Relaxed structures from a DFT study of an Al vacancy near the interface of pseudomorphic Al0.5Ga0.5N on GaN(0001)

They can include metastable forms and reference structures, such as a clean host or a free molecule. Learned potentials proposed many of the starting structures, and made any amorphous part.

A periodic cell (Al79Ga240N320, charge +1), relaxed in HSE06:
639
Lattice="12.7344 11.0283 0 -12.7344 11.0283 0 0 0 25.6158" pbc="T T T"
N 0.001 1.839 0.725
N -4.778 4.595 0.68
N -1.59 4.597 0.726
N 1.588 4.594 0.688
N 4.777 4.587 0.733
N -6.37 7.351 0.68
N -3.183 7.353 0.725
N -0.005 7.352 0.683
N 3.177 7.359 0.733
N 6.374 7.357 0.695
N -11.142 10.11 0.725
N -7.962 10.108 0.68
N -4.774 10.11 0.725
N -1.594 10.108 0.68
N 1.591 10.113 0.728
N 4.773 10.11 0.69
N 7.962 10.113 0.729
N 11.14 10.109 0.68
N -9.554 12.863 0.683
N -6.365 12.865 0.728
N -3.186 12.865 0.682
N 0.001 12.869 0.726
N 3.181 12.866 0.682
N 6.369 12.869 0.726
N 9.549 12.867 0.681
N -4.777 15.622 0.69
N -1.591 15.625 0.727
N 1.589 15.623 0.68
N 4.777 15.625 0.725
N -3.18 18.383 0.729
N -0.002 18.38 0.681
N 3.185 18.382 0.724
Ga -3.191 3.675 1.337
Ga 3.172 3.667 1.347
Ga -4.783 6.431 1.336
Ga 1.578 6.429 1.347
Ga -9.546 9.192 1.349
Ga -6.373 9.186 1.336
Ga -0.008 9.189 1.34
Ga 6.364 9.198 1.35
Ga -7.965 11.941 1.34
Ga -1.597 11.944 1.338
Ga 11.136 11.945 1.337
Ga 4.77 11.951 1.342
Ga -3.184 14.699 1.342
Ga 3.178 14.704 1.336
Ga 6.371 14.71 1.35
Ga -4.771 17.456 1.35
Ga 1.588 17.459 1.336
Ga 4.78 17.465 1.349
Ga -0.005 20.215 1.337
Ga 0 3.677 1.354
Ga -1.591 6.436 1.352
Ga 4.779 6.436 1.35
Ga -3.179 9.193 1.35
Ga 3.186 9.202 1.36
Ga 9.558 9.195 1.355
Ga -11.141 11.947 1.352
Ga -4.768 11.947 1.353
Ga 1.595 11.955 1.353
Ga 7.965 11.955 1.353
Ga -6.357 14.701 1.36
Ga 0.006 14.709 1.351
Ga -1.583 17.464 1.353
N -3.186 3.676 3.296
N 0.001 3.677 3.306
N 3.18 3.675 3.3
N -4.778 6.433 3.295
N -1.591 6.434 3.305
N 1.589 6.432 3.3
N 4.776 6.435 3.301
N -9.55 9.192 3.303
N -6.37 9.19 3.295
N -3.182 9.192 3.304
N -0.002 9.19 3.297
N 3.185 9.193 3.309
N 6.365 9.191 3.302
N 9.552 9.192 3.306
N -11.142 11.949 3.304
N -7.962 11.947 3.297
N -4.774 11.949 3.305
N -1.594 11.946 3.296
N 1.593 11.949 3.305
N 4.773 11.948 3.298
N 7.96 11.949 3.306
N 11.14 11.947 3.296
N -6.366 14.705 3.309
N -3.186 14.703 3.299
N 0.001 14.706 3.304
N 3.181 14.704 3.295
N 6.368 14.706 3.303
N -4.777 17.46 3.302
N -1.591 17.463 3.306
N 1.589 17.461 3.295
N 4.776 17.463 3.303
N -0.003 20.218 3.296
Ga -0.002 1.837 3.935
Ga -4.776 4.597 3.936
Ga -1.595 4.595 3.935
Ga 1.59 4.595 3.941
Ga 4.774 4.595 3.937
Ga -6.367 7.353 3.936
Ga -3.186 7.352 3.934
Ga -0.002 7.354 3.94
Ga 3.182 7.352 3.937
Ga 6.367 7.353 3.941
Ga -11.144 10.108 3.933
Ga -7.959 10.109 3.937
Ga -4.777 10.108 3.934
Ga -1.593 10.11 3.938
Ga 1.588 10.111 3.937
Ga 4.775 10.113 3.942
Ga 7.959 10.111 3.938
Ga 11.144 10.111 3.938
Ga -9.551 12.865 3.94
Ga -6.369 12.864 3.937
Ga -3.183 12.866 3.939
Ga -0.002 12.867 3.935
Ga 3.183 12.869 3.938
Ga 6.366 12.868 3.935
Ga 9.551 12.868 3.938
Ga -4.773 15.623 3.942
Ga -1.592 15.623 3.936
Ga 1.592 15.625 3.936
Ga 4.774 15.624 3.933
Ga -3.183 18.381 3.938
Ga 0.001 18.382 3.937
Ga 3.182 18.38 3.932
N -0.001 1.838 5.892
N -4.776 4.596 5.892
N -1.593 4.595 5.892
N 1.591 4.596 5.896
N 4.774 4.596 5.893
N -6.368 7.353 5.892
N -3.185 7.352 5.891
N -0.001 7.353 5.895
N 3.183 7.352 5.893
N 6.366 7.352 5.895
N -11.144 10.109 5.891
N -7.96 10.11 5.893
N -4.777 10.109 5.891
N -1.592 10.11 5.894
N 1.59 10.109 5.893
N 4.774 10.11 5.896
N 7.958 10.109 5.894
N 11.142 10.11 5.894
N -9.551 12.867 5.895
N -6.369 12.866 5.893
N -3.184 12.867 5.894
N -0.001 12.866 5.892
N 3.183 12.867 5.894
N 6.366 12.866 5.892
N 9.55 12.867 5.893
N -4.776 15.624 5.896
N -1.593 15.623 5.893
N 1.591 15.624 5.893
N 4.774 15.624 5.89
N -3.185 18.381 5.894
N -0.001 18.381 5.893
N 3.182 18.381 5.89
Ga -3.185 3.677 6.527
Ga -0.002 3.676 6.528
Ga 3.183 3.676 6.529
Ga -4.776 6.434 6.526
Ga -1.594 6.433 6.527
Ga 1.591 6.434 6.529
Ga 4.774 6.433 6.53
Ga -9.552 9.19 6.526
Ga -6.368 9.19 6.526
Ga -3.185 9.19 6.526
Ga -0.001 9.191 6.528
Ga 3.182 9.19 6.529
Ga 6.367 9.191 6.529
Ga 9.55 9.191 6.529
Ga -11.144 11.947 6.527
Ga -7.96 11.947 6.528
Ga -4.777 11.947 6.527
Ga -1.592 11.948 6.527
Ga 1.59 11.948 6.527
Ga 4.775 11.949 6.528
Ga 7.958 11.948 6.528
Ga 11.142 11.948 6.527
Ga -6.369 14.704 6.529
Ga -3.184 14.704 6.529
Ga -0.001 14.705 6.527
Ga 3.183 14.706 6.526
Ga 6.366 14.705 6.526
Ga -4.776 17.462 6.529
Ga -1.592 17.461 6.528
Ga 1.592 17.462 6.526
Ga 4.774 17.462 6.525
Ga 0 20.219 6.527
N -3.185 3.676 8.483
N -0.002 3.676 8.486
N 3.183 3.676 8.485
N -4.777 6.434 8.482
N -1.593 6.433 8.486
N 1.591 6.433 8.485
N 4.774 6.433 8.488
N -9.552 9.19 8.485
N -6.368 9.19 8.482
N -3.185 9.19 8.485
N -0.001 9.19 8.484
N 3.182 9.19 8.488
N 6.366 9.19 8.486
N 9.549 9.19 8.487
N -11.144 11.947 8.486
N -7.96 11.947 8.484
N -4.777 11.947 8.486
N -1.593 11.947 8.483
N 1.59 11.947 8.486
N 4.774 11.947 8.484
N 7.957 11.947 8.486
N 11.141 11.948 8.483
N -6.369 14.704 8.488
N -3.185 14.705 8.485
N -0.001 14.704 8.485
N 3.183 14.705 8.482
N 6.366 14.705 8.485
N -4.777 17.462 8.486
N -1.593 17.461 8.486
N 1.591 17.462 8.482
N 4.774 17.461 8.484
N -0.001 20.219 8.483
Ga -0.003 1.837 9.118
Ga -4.776 4.596 9.115
Ga -1.595 4.595 9.118
Ga 1.591 4.596 9.117
Ga 4.773 4.594 9.121
Ga -6.368 7.353 9.115
Ga -3.187 7.352 9.118
Ga -0.001 7.353 9.117
Ga 3.181 7.352 9.121
Ga 6.367 7.353 9.119
Ga -11.145 10.108 9.118
Ga -7.959 10.109 9.115
Ga -4.778 10.108 9.118
Ga -1.593 10.11 9.116
Ga 1.589 10.109 9.12
Ga 4.775 10.11 9.118
Ga 7.957 10.109 9.12
Ga 11.143 10.11 9.116
Ga -9.551 12.866 9.117
Ga -6.37 12.865 9.119
Ga -3.184 12.866 9.116
Ga -0.003 12.866 9.119
Ga 3.183 12.868 9.116
Ga 6.365 12.867 9.118
Ga 9.551 12.867 9.116
Ga -4.776 15.624 9.118
Ga -1.594 15.623 9.119
Ga 1.592 15.624 9.115
Ga 4.773 15.623 9.118
Ga -3.186 18.38 9.12
Ga 0 18.381 9.116
Ga 3.181 18.38 9.117
N -0.004 1.836 11.078
N -4.775 4.596 11.072
N -1.596 4.594 11.078
N 1.592 4.596 11.075
N 4.771 4.594 11.082
N -6.367 7.353 11.072
N -3.188 7.351 11.078
N 0 7.353 11.074
N 3.18 7.351 11.082
N 6.367 7.353 11.076
N -11.146 10.107 11.078
N -7.958 10.11 11.072
N -4.78 10.107 11.078
N -1.592 10.11 11.073
N 1.588 10.108 11.08
N 4.776 10.11 11.076
N 7.955 10.108 11.08
N 11.144 10.111 11.073
N -9.55 12.867 11.074
N -6.371 12.865 11.08
N -3.183 12.867 11.073
N -0.004 12.865 11.078
N 3.184 12.868 11.073
N 6.363 12.866 11.078
N 9.551 12.868 11.073
N -4.775 15.624 11.076
N -1.595 15.622 11.078
N 1.592 15.625 11.072
N 4.771 15.622 11.078
N -3.188 18.379 11.08
N 0.001 18.382 11.072
N 3.18 18.379 11.077
Ga -3.188 3.675 11.714
Ga -0.001 3.676 11.703
Ga 3.18 3.674 11.715
Ga -4.78 6.432 11.714
Ga -1.593 6.434 11.703
Ga 1.587 6.432 11.715
Ga 4.776 6.434 11.706
Ga -9.55 9.191 11.703
Ga -6.371 9.188 11.714
Ga -3.184 9.191 11.703
Ga -0.005 9.189 11.714
Ga 3.183 9.192 11.704
Ga 6.364 9.189 11.716
Ga 9.552 9.192 11.703
Ga -11.143 11.947 11.703
Ga -7.963 11.944 11.714
Ga -4.775 11.947 11.703
Ga -1.595 11.946 11.714
Ga 1.592 11.949 11.703
Ga 4.771 11.948 11.713
Ga 7.959 11.95 11.703
Ga 11.138 11.946 11.714
Ga -6.367 14.704 11.704
Ga -3.186 14.702 11.713
Ga 0.001 14.706 11.703
Ga 3.18 14.704 11.714
Ga 6.367 14.706 11.703
Ga -4.779 17.46 11.716
Ga -1.59 17.462 11.703
Ga 1.588 17.46 11.714
Ga 4.776 17.463 11.703
Ga -0.004 20.217 11.714
N -3.216 3.659 13.682
N 0.028 3.693 13.658
N 3.152 3.658 13.685
N -4.807 6.416 13.682
N 1.56 6.416 13.685
N -1.563 6.451 13.658
N 4.804 6.451 13.665
N -9.521 9.208 13.658
N -6.399 9.173 13.682
N -3.154 9.208 13.658
N -0.032 9.173 13.682
N 3.212 9.208 13.662
N 6.336 9.173 13.686
N 9.581 9.209 13.658
N -7.99 11.928 13.682
N -1.623 11.93 13.682
N 4.744 11.932 13.681
N 11.111 11.93 13.682
N -11.114 11.964 13.658
N -4.745 11.964 13.659
N 1.621 11.966 13.659
N 7.988 11.967 13.658
N -6.339 14.721 13.662
N -3.213 14.686 13.681
N 0.03 14.722 13.658
N 3.152 14.688 13.682
N 6.396 14.723 13.658
N -4.807 17.445 13.686
N 1.561 17.444 13.682
N -1.561 17.479 13.658
N 4.805 17.479 13.658
N -0.032 20.201 13.682
Ga 0 1.839 14.274
Al -4.778 4.595 14.261
Ga -1.592 4.596 14.273
Al 1.587 4.593 14.258
Ga 4.776 4.595 14.274
Al -6.37 7.351 14.261
Ga -3.184 7.354 14.274
Al -0.005 7.353 14.259
Ga 3.183 7.354 14.274
Al 6.365 7.352 14.263
Ga -11.141 10.109 14.274
Al -7.961 10.107 14.261
Ga -4.774 10.109 14.274
Al -1.595 10.109 14.261
Ga 1.59 10.113 14.272
Al 4.772 10.112 14.257
Ga 7.963 10.113 14.271
Al 11.141 10.109 14.261
Al -9.554 12.862 14.259
Ga -6.366 12.864 14.272
Al -3.185 12.865 14.261
Ga 0.001 12.869 14.274
Al 3.181 12.868 14.261
Ga 6.368 12.87 14.274
Al 9.549 12.867 14.261
Al -4.775 15.621 14.257
Ga -1.59 15.625 14.274
Al 1.59 15.624 14.261
Ga 4.776 15.626 14.274
Ga -3.179 18.383 14.271
Al -0.001 18.38 14.261
Ga 3.185 18.382 14.274
N 0.027 1.853 16.234
N -4.809 4.577 16.158
N -1.565 4.612 16.233
N 1.554 4.574 16.155
N 4.803 4.611 16.242
N -6.401 7.334 16.158
N -0.037 7.335 16.157
N 6.333 7.333 16.169
N -3.157 7.369 16.233
N 3.21 7.369 16.242
N -11.115 10.124 16.234
N -7.992 10.09 16.159
N -4.747 10.124 16.234
N -1.625 10.091 16.159
N 1.617 10.129 16.233
N 4.741 10.096 16.154
N 7.99 10.129 16.232
N 11.109 10.091 16.159
N -9.585 12.843 16.157
N -3.216 12.846 16.159
N 9.518 12.849 16.159
N -6.339 12.879 16.232
N 0.027 12.884 16.234
N 3.15 12.85 16.159
N 6.395 12.885 16.234
N -4.805 15.601 16.154
N -1.564 15.64 16.234
N 1.559 15.606 16.158
N 4.803 15.641 16.234
N -3.152 18.399 16.232
N -0.032 18.362 16.158
N 3.212 18.397 16.233
Ga -3.196 3.672 16.799
Al -0.001 3.676 16.794
Ga 3.165 3.664 16.788
Ga -4.787 6.428 16.799
Al -1.592 6.436 16.794
Ga 1.572 6.424 16.788
Al 4.777 6.435 16.788
Al -9.547 9.192 16.796
Ga -6.377 9.184 16.8
Al -3.18 9.192 16.795
Ga -0.012 9.187 16.798
Al 3.186 9.203 16.785
Ga 6.358 9.198 16.784
Al 9.556 9.194 16.794
Al -11.141 11.947 16.794
Ga -7.969 11.939 16.799
Al -4.769 11.947 16.794
Ga -1.601 11.942 16.799
Ga 4.765 11.948 16.799
Ga 11.131 11.942 16.799
Al 1.595 11.955 16.794
Al 7.964 11.954 16.794
Al -6.356 14.701 16.785
Ga -3.189 14.696 16.798
Al 0.006 14.709 16.795
Ga 3.174 14.702 16.799
Al 6.371 14.71 16.795
Ga -4.774 17.451 16.784
Al -1.584 17.464 16.794
Ga 1.583 17.457 16.799
Al 4.779 17.465 16.796
Ga -0.01 20.212 16.799
N 0.029 3.693 18.692
N 3.142 3.653 18.75
N -1.562 6.452 18.69
N 4.806 6.451 18.716
N -9.518 9.21 18.692
N -3.149 9.209 18.691
N 3.218 9.221 18.681
N 6.332 9.184 18.746
N 9.581 9.209 18.693
N -11.113 11.964 18.69
N -4.738 11.964 18.691
N 1.625 11.972 18.691
N 7.992 11.971 18.691
N -6.325 14.719 18.681
N 0.034 14.726 18.691
N 6.4 14.726 18.692
N -4.8 17.436 18.746
N -1.556 17.481 18.691
N 4.808 17.482 18.691
N -3.218 3.659 18.76
N -4.809 6.415 18.76
N 1.551 6.409 18.75
N -6.399 9.172 18.761
N -0.03 9.172 18.762
N -7.991 11.929 18.762
N -1.622 11.928 18.761
N 4.742 11.934 18.762
N 11.108 11.928 18.761
N -3.213 14.684 18.762
N 3.151 14.689 18.761
N 1.56 17.444 18.76
N -0.034 20.199 18.76
Ga 0.005 1.839 19.327
Al -4.783 4.594 19.328
Ga -1.589 4.6 19.327
Al 1.578 4.588 19.319
Ga 4.781 4.587 19.275
Al -6.375 7.349 19.328
Al -0.014 7.349 19.323
Ga -3.18 7.356 19.327
Ga 3.18 7.362 19.275
Al 6.374 7.357 19.259
Ga -11.136 10.11 19.328
Al -7.965 10.103 19.328
Ga -4.767 10.11 19.327
Al -1.599 10.106 19.328
Ga 1.595 10.123 19.323
Al 4.768 10.114 19.321
Ga 7.968 10.121 19.323
Al 11.137 10.106 19.328
Al -9.561 12.855 19.323
Ga -6.355 12.862 19.323
Al -3.187 12.86 19.327
Ga 0.006 12.875 19.327
Al 3.176 12.869 19.327
Ga 6.375 12.877 19.327
Al 9.545 12.866 19.327
Al -4.776 15.616 19.321
Ga -1.581 15.628 19.326
Al 1.587 15.623 19.328
Ga 4.783 15.631 19.329
Ga -3.17 18.385 19.323
Al -0.003 18.377 19.327
Ga 3.192 18.385 19.329
N 6.591 7.482 21.139
N 4.806 4.291 21.204
N -4.812 4.577 21.222
N 1.545 4.568 21.221
N -6.405 7.331 21.222
N -0.062 7.335 21.22
N 2.936 7.532 21.204
N -7.995 10.085 21.222
N -1.63 10.09 21.223
N 4.74 10.102 21.224
N 11.108 10.089 21.222
N -9.597 12.821 21.22
N -3.216 12.842 21.223
N 3.146 12.854 21.223
N 9.518 12.852 21.221
N -4.801 15.597 21.224
N 1.557 15.606 21.222
N -0.03 18.36 21.221
N 0.027 1.851 21.292
N -1.566 4.613 21.292
N -3.161 7.368 21.291
N -11.116 10.118 21.291
N -4.742 10.116 21.291
N 7.999 10.147 21.29
N 1.603 10.157 21.29
N -6.322 12.852 21.29
N 0.024 12.894 21.291
N 6.398 12.891 21.292
N -1.559 15.643 21.291
N 4.805 15.643 21.292
N -3.133 18.399 21.29
N 3.215 18.397 21.291
Ga 3.109 3.624 21.883
Ga -3.198 3.674 21.861
Al -0.014 3.668 21.863
Ga -4.792 6.428 21.861
Al -1.608 6.434 21.864
Ga 1.51 6.394 21.883
Al -9.547 9.189 21.862
Ga -6.378 9.18 21.86
Al -3.179 9.188 21.862
Ga -0.018 9.19 21.861
Al 9.56 9.197 21.862
Al 3.174 9.287 21.888
Ga 6.359 9.257 21.889
Al -11.151 11.932 21.863
Ga -7.969 11.929 21.861
Al -4.756 11.928 21.864
Ga -1.599 11.94 21.861
Ga 11.128 11.94 21.861
Al 1.587 11.976 21.864
Ga 4.766 11.968 21.863
Al 7.969 11.969 21.863
Al -6.29 14.648 21.888
Ga -3.173 14.688 21.863
Al 0.007 14.713 21.863
Ga 3.174 14.708 21.861
Al 6.371 14.715 21.863
Ga -4.723 17.423 21.889
Al -1.57 17.463 21.863
Ga 1.586 17.457 21.861
Al 4.78 17.466 21.862
Ga -0.012 20.209 21.861
N 3.139 3.648 23.826
N -3.219 3.659 23.82
N 0.033 3.696 23.758
N -4.812 6.414 23.82
N 1.545 6.409 23.826
N -1.562 6.452 23.758
N -9.517 9.21 23.758
N -6.401 9.171 23.82
N -3.147 9.209 23.758
N -0.034 9.171 23.82
N 3.218 9.224 23.767
N 6.336 9.183 23.829
N 9.585 9.212 23.759
N -7.993 11.927 23.82
N -1.624 11.928 23.82
N 4.741 11.931 23.822
N 11.106 11.928 23.82
N -11.112 11.963 23.758
N -4.736 11.963 23.759
N 1.626 11.975 23.759
N 7.994 11.974 23.759
N -6.321 14.718 23.767
N -3.216 14.684 23.822
N 0.035 14.728 23.759
N 3.15 14.687 23.82
N 6.401 14.727 23.758
N -4.799 17.439 23.829
N 1.559 17.443 23.82
N -1.552 17.481 23.759
N 4.81 17.483 23.758
N -0.036 20.198 23.82
N 4.806 6.451 24.021
Ga 0.002 1.838 24.391
Ga 4.779 4.535 24.402
Al -4.781 4.595 24.398
Ga -1.591 4.598 24.392
Al 1.578 4.588 24.414
Al -6.373 7.35 24.398
Ga -3.184 7.355 24.391
Al -0.021 7.354 24.404
Ga 3.134 7.386 24.402
Al 6.423 7.385 24.423
Ga -11.139 10.107 24.39
Al -7.963 10.103 24.398
Ga -4.769 10.106 24.391
Al -1.599 10.108 24.399
Ga 1.583 10.128 24.398
Al 4.772 10.119 24.415
Ga 7.978 10.129 24.398
Al 11.142 10.109 24.398
Al -9.561 12.847 24.404
Ga -6.357 12.849 24.398
Al -3.185 12.862 24.401
Ga 0.002 12.875 24.392
Al 3.179 12.871 24.401
Ga 6.373 12.876 24.392
Al 9.548 12.869 24.4
Al -4.77 15.617 24.415
Ga -1.583 15.627 24.393
Al 1.589 15.624 24.398
Ga 4.78 15.63 24.39
Ga -3.159 18.389 24.398
Al 0.001 18.378 24.399
Ga 3.19 18.383 24.389
